Calculated properties

In2Sn2O6IBr (Fmmm) | PBEsol | mean distance from I to its 4 nearest neighbours 2.738 Å